First-principles data

Crystal; Space group; Case; Method; Result
Cu₂ZnTiS₄; I-4; temperature: 600, bands: hse06, doping: 21; Boltzmann transport at a constant relaxation time (r2SCAN's bands fitted to HSE06's, with spin-orbit coupling); "Seebeck coefficient at 600 K and an electron concentration of 10²¹ cm⁻³ in the constant relaxation time approximation -96 uV/K; conductivity effective mass m*c at 600 K for an electron concentration of 10²¹ cm⁻³ 1.53 m0; Nv*K* (n-type, n = 10²¹ cm⁻³, T = 600 K) 1.2; maximum n-type power factor at 600 K (τ = 10 fs) 17.0 μW/(cm K²); maximum n-type power factor along the best axis at 600 K (τ = 10 fs) 21.1 μW/(cm K²); thermoelectric power factor (PF) anisotropy ratio, best/worst axis, with electron doping optimized for the best axis (T = 600 K) 1.7"
CsCu3O2; P-3m1; temperature: 600, bands: hse06, doping: 21; Boltzmann transport at a constant relaxation time (r2SCAN's bands fitted to HSE06's, with spin-orbit coupling); "Seebeck coefficient at 600 K and an electron concentration of 10²¹ cm⁻³ in the constant relaxation time approximation -111 uV/K; conductivity effective mass m*c at 600 K for an electron concentration of 10²¹ cm⁻³ 0.78 m0; Nv*K* (n-type, n = 10²¹ cm⁻³, T = 600 K) 4.2; maximum n-type power factor at 600 K (τ = 10 fs) 45.5 μW/(cm K²); maximum n-type power factor along the best axis at 600 K (τ = 10 fs) 50.9 μW/(cm K²); thermoelectric power factor (PF) anisotropy ratio, best/worst axis, with electron doping optimized for the best axis (T = 600 K) 1.5"
Zr₂FeNiSb₂; I-42d; temperature: 600, doping: 21; a constant relaxation time in r2SCAN with spin-orbit coupling; "Seebeck coefficient at 600 K and an electron concentration of 10²¹ cm⁻³ in the constant relaxation time approximation -92 uV/K; thermoelectric power for 10²¹ holes/cm³ at 600 K assuming a constant relaxation time 208 uV/K"
Li3ScTi4Co2Ni3Ge5; C2; temperature: 600, bands: hse06, doping: 21; Boltzmann transport at a constant relaxation time (r2SCAN's bands fitted to HSE06's, with spin-orbit coupling); "Seebeck coefficient at 600 K and an electron concentration of 10²¹ cm⁻³ in the constant relaxation time approximation -113 uV/K; conductivity effective mass m*c at 600 K for an electron concentration of 10²¹ cm⁻³ 2.00 m0; Nv*K* (n-type, n = 10²¹ cm⁻³, T = 600 K) 1.1; maximum n-type power factor at 600 K (τ = 10 fs) 19.7 μW/(cm K²); maximum n-type power factor along the best axis at 600 K (τ = 10 fs) 37.1 μW/(cm K²); thermoelectric power factor (PF) anisotropy ratio, best/worst axis, with electron doping optimized for the best axis (T = 600 K) 4.2"
P4Se3; R3m; temperature: 600, bands: hse06, doping: 21; Boltzmann transport at a constant relaxation time (r2SCAN's bands fitted to HSE06's, with spin-orbit coupling); "Seebeck coefficient at 600 K and an electron concentration of 10²¹ cm⁻³ in the constant relaxation time approximation -63 uV/K; conductivity effective mass m*c at 600 K for an electron concentration of 10²¹ cm⁻³ 1.40 m0; Nv*K* (n-type, n = 10²¹ cm⁻³, T = 600 K) 0.7; maximum n-type power factor at 600 K (τ = 10 fs) 12.6 μW/(cm K²); maximum n-type power factor along the best axis at 600 K (τ = 10 fs) 14.4 μW/(cm K²); thermoelectric power factor (PF) anisotropy ratio, best/worst axis, with electron doping optimized for the best axis (T = 600 K) 1.6"
Cu₃O; P4₂/nnm; temperature: 600, bands: hse06, doping: 21; Boltzmann transport at a constant relaxation time (r2SCAN's bands fitted to HSE06's, with spin-orbit coupling); "Seebeck coefficient at 600 K and an electron concentration of 10²¹ cm⁻³ in the constant relaxation time approximation -87 uV/K; conductivity effective mass m*c at 600 K for an electron concentration of 10²¹ cm⁻³ 0.71 m0; Nv*K* (n-type, n = 10²¹ cm⁻³, T = 600 K) 3.1; maximum n-type power factor at 600 K (τ = 10 fs) 12.4 μW/(cm K²); maximum n-type power factor along the best axis at 600 K (τ = 10 fs) 15.0 μW/(cm K²); thermoelectric power factor (PF) anisotropy ratio, best/worst axis, with electron doping optimized for the best axis (T = 600 K) 2.2"
CaO₂; Cmce; temperature: 600, bands: hse06, doping: 21; Boltzmann transport at a constant relaxation time (r2SCAN's bands fitted to HSE06's, with spin-orbit coupling); "Seebeck coefficient at 600 K and an electron concentration of 10²¹ cm⁻³ in the constant relaxation time approximation -168 uV/K; conductivity effective mass m*c at 600 K for an electron concentration of 10²¹ cm⁻³ 1.82 m0; Nv*K* (n-type, n = 10²¹ cm⁻³, T = 600 K) 2.8; maximum n-type power factor at 600 K (τ = 10 fs) 43.7 μW/(cm K²); maximum n-type power factor along the best axis at 600 K (τ = 10 fs) 55.9 μW/(cm K²); thermoelectric power factor (PF) anisotropy ratio, best/worst axis, with electron doping optimized for the best axis (T = 600 K) 2.1"
Ba3PbTe4; Cmcm; temperature: 600, bands: hse06, doping: 21; Boltzmann transport at a constant relaxation time (r2SCAN's bands fitted to HSE06's, with spin-orbit coupling); "Seebeck coefficient at 600 K and an electron concentration of 10²¹ cm⁻³ in the constant relaxation time approximation -28 uV/K; conductivity effective mass m*c at 600 K for an electron concentration of 10²¹ cm⁻³ 0.37 m0; Nv*K* (n-type, n = 10²¹ cm⁻³, T = 600 K) 1.4; maximum n-type power factor at 600 K (τ = 10 fs) 54.2 μW/(cm K²); maximum n-type power factor along the best axis at 600 K (τ = 10 fs) 160.5 μW/(cm K²); thermoelectric power factor (PF) anisotropy ratio, best/worst axis, with electron doping optimized for the best axis (T = 600 K) 133.6"